{"compound": "Al4TeSeS2", "system": "sheet", "method": "DFT (PBE)", "lowest optical phonon at the zone centre (negative if imaginary) [cm⁻¹]": 59.99}
{"compound": "ScAl3N4", "space_group": "Pm-3m, #221", "method": "PET-MAD-S 1.6 (machine-learned potential)", "lowest optical phonon at the zone centre (negative if imaginary) [cm⁻¹]": 275.5}
{"compound": "MgCdS2", "space_group": "R-3m, #166", "system": "8 GPa", "method": "DFT (PBE)", "lowest optical phonon at the zone centre (negative if imaginary) [cm⁻¹]": 134.3}
{"compound": "In4GeO8", "space_group": "C2/m, #12", "method": "SevenNet-l3i5+D3(BJ) (machine-learned potential)", "lowest optical phonon at the zone centre (negative if imaginary) [cm⁻¹]": 44.87}
{"compound": "1T-SnSe2", "system": "(0001) plane strained biaxially by +2%", "method": "DFT-LDA", "lowest optical phonon at the zone centre (negative if imaginary) [cm⁻¹]": 133.7}
{"compound": "ZnHg4S5", "space_group": "I-4m2", "method": "r2SCAN meta-GGA", "lowest optical phonon at the zone centre (negative if imaginary) [cm⁻¹]": 13.70}
{"compound": "SnGe2SiO8", "space_group": "Cmmm, #65", "method": "MACE-MPA-0 (machine-learned potential)", "lowest optical phonon at the zone centre (negative if imaginary) [cm⁻¹]": 160.8}
{"compound": "HfZr3S8", "space_group": "R-3m, #166", "method": "MACE-MPA-0 (machine-learned potential)", "lowest optical phonon at the zone centre (negative if imaginary) [cm⁻¹]": 39.72}